Calculated properties

amorphous HfO2 surface bearing 6.7 OH groups per nm², reaction O-H* + Hf(NEtMe)4 → O-Hf(NEtMe)3* + HNEtMe (Hf(NEtMe)4 = tetrakis(ethylmethylamido)hafnium) at a full inhibitor layer of trimethoxy(propyl)silane (bound by Si(nPr)(OMe)3 + H* → SiC5H13O2* + CH4O; 2.5 per nm²), surface cell area 1.19 nm² by rev-vdW-DF2//r²SCAN+rVV10 (remark: not checked against measurements; from a constrained structure, not a true saddle; one patch of a glass that a learned potential made) -> ETS relative to the separated reactants 3.49 eV, activation barrier from the adsorbed state 4.17 eV, change in transition-state energy on inhibition, inhibited minus uninhibited, most favourable site on each surface 5.25 eV
bare W(110) surface, reaction C2H5O* + H2O → EtOH + OH* at a full inhibitor layer of ethanol (bound by EtOH → C2H5O* + ½ H2; 6.7 per nm²), surface cell area 1.48 nm² by RPBE//r²SCAN+rVV10 (remark: r2SCAN+rVV10 missed its lab check on layers' densities and losses) -> ETS relative to the separated reactants 0.29 eV, reaction energy from the separated reactants to the separated products -1.23 eV
methylated a-SiO2 slab modeling SiOCH, bearing 2.8 Si-CH3 groups and 1.4 OH groups per nm², reaction C-H* + RuO4 → C-(RuO4·H)* at a full inhibitor layer of butyl(dimethylamino)dimethylsilane (bound by SiMe2(nBu)(NMe2) + H* → SiC6H15* + C2H7N; 0.7 per nm²), surface cell area 1.45 nm² by rev-vdW-DF2//r²SCAN+rVV10 (remark: not checked against measurements; one patch of a glass that a learned potential made; the slab may have a lower form) -> ETS relative to the separated reactants 0.91 eV, activation barrier from the adsorbed state 1.26 eV, change in transition-state energy on inhibition, inhibited minus uninhibited, most favourable site on each surface 0.08 eV, ΔEr for forming the adsorbed products from the non-interacting reactants -0.52 eV
bare Ru(0001) surface, reaction [C2H5O]* + Ru(chd)(CO)3 → [C2H5O]Ru(chd)(CO)2* + CO (Ru(chd)(CO)3 = tricarbonyl(1,3-cyclohexadiene)ruthenium) at a full inhibitor layer of ethanol (bound by EtOH → C2H5O* + ½ H2; 5.7 per nm²), less one molecule per cell,, surface cell area 1.57 nm² by optB88-vdW//r²SCAN+rVV10 (remark: not checked against measurements; from a constrained structure, not a true saddle; the top may be a constrained point on the way into the layer) -> ETS relative to the separated reactants 0.16 eV
amorphous Al2O3 surface bearing 7.2 OH groups per nm², reaction [C6H6N]* + Mo(PhEt)2 → [C6H6N]Mo(PhEt)* + PhEt (Mo(PhEt)2 = bis(ethylbenzene)molybdenum) at a full inhibitor layer of aniline (bound by aniline + OH* → C6H6N* + H2O; 4.5 per nm²), surface cell area 1.11 nm² by HSE06-D3(BJ)//r²SCAN+rVV10 (remark: not checked against measurements; from a constrained structure, not a true saddle; one patch of a glass that a learned potential made; the slab has a lower form) -> ETS relative to the separated reactants 3.71 eV
amorphous Si3N4 with 4.3 NH2 and 4.3 NH per nm², reaction RuO4 → RuO4* (in which the surface's Si-N bond parts) at a full inhibitor layer of trichloro(propyl)silane (bound by Si(nPr)Cl3 + H* → SiC3H7Cl2* + HCl; 2.6 per nm²), less one molecule per cell,, 1.16 nm² cell by HSE06-D3(BJ)//r²SCAN+rVV10 (remark: not checked against measurements; a structure isn't fully relaxed; from a constrained structure, not a true saddle; its edge-sharing tetrahedra may be unusually reactive; its electronic state is in doubt; one patch of a glass that a learned potential made; the slab has a lower form) -> ETS relative to the separated reactants 3.21 eV, activation barrier from the adsorbed state 3.70 eV, change in transition-state energy on inhibition, inhibited minus uninhibited, most favourable site on each surface 2.65 eV
bare Cu(111) surface, reaction HfCp(NMe2)3 → C11H22HfN3* + H* (by C-H scission; HfCp(NMe2)3 = (cyclopentadienyl)tris(dimethylamido)hafnium) at a full inhibitor layer of methanethiol (bound by MeSH → CH3S* + ½ H2; 6.1 per nm²), less one molecule per cell,, surface cell area 1.48 nm² by optB88-vdW//r²SCAN+rVV10 (remark: not checked against measurements; an unconfirmed saddle; the inhibitors move aside, over an unknown barrier) -> ETS relative to the separated reactants -0.01 eV, activation barrier from the adsorbed state 1.06 eV, change in transition-state energy on inhibition, inhibited minus uninhibited, most favourable site on each surface 0.53 eV
bare Si(001)-2×1 surface with one C atom buried just below the reaction site, reaction PH3(g) → PH2* + H* (dissociative adsorption) at the two atoms of one dimer (bare Si and bare Si), 2.36 nm² supercell by r²SCAN+rVV10 (remark: this method missed its lab check on barriers) -> ETS relative to separated reactants -0.51 eV, reverse activation energy 2.03 eV
bare TiN(100), reaction HfCl4 → HfCl4* (between the inhibitors) at a full inhibitor layer of ethanol (bound by EtOH → C2H5O* + ½ H2; 6.7 per nm²), less one molecule per cell,, 1.78 nm² cell by r²SCAN+rVV10 (remark: not checked against measurements; the top may be a constrained point on the way into the layer) -> ETS relative to the separated reactants -0.38 eV, activation barrier from the adsorbed state 0.15 eV
non-crystalline ZrO2, reaction Zr-O + H2 → Zr-H + H-O of one molecule with one Zr-O bond, at a typical 2.02 Å bond making Zr–O–Zr angles of 107° and 145°, target Zr bonded to 7 O, leaving O to 3 Zr by r²SCAN+rVV10 (remark: barely checked against measurements; a learned potential made the glass; other bonds change too; probably about 0.2 eV too low, to judge by coupled cluster on molecules; the search is unsure in glasses with a metal; the attacked bond doesn't fully break) -> saddle-point energy (isolated molecule + pristine glass taken as zero) 2.23 eV
silicon (amorphous, hydrogenated, 10 at.% H, cell formula H12Si108), reaction Si-Si + HF → Si-F + H-Si of one molecule with one Si-Si bond, for a typical Si–Si bond of 2.37 Å, with 4 Si neighbors on the attacked atom and 4 on the leaving atom, whose other bonds make angles of 90°, 96° and 116° with this bond by rev-vdW-DF2 on r²SCAN+rVV10 geometries (remark: barely checked against measurements; a learned potential made the glass; some cells of the glass have a lower form; probably about 0.2 eV too low, to judge by coupled cluster on molecules; the highest of 2 saddles) -> saddle-point energy (isolated molecule + pristine glass taken as zero) 1.17 eV
OSG network (SiCOH) of composition Si22C22O33H66 with as many CH3 groups as silicon atoms, reaction Si-O + H2 → Si-H + H-O of one molecule with one Si-O bond, one bond chosen for a low TS, 1.64 Å long, coordination 2 O + 2 C at the attacked Si and 2 Si at the leaving O, angle at that O 137° by r²SCAN+rVV10 (remark: barely checked against measurements; the glass is a bond-switching model; probably about 0.2 eV too low, to judge by coupled cluster on molecules) -> saddle-point energy (isolated molecule + pristine glass taken as zero) 2.47 eV, ETS − E(lowest state of the molecule beside the bond) 2.47 eV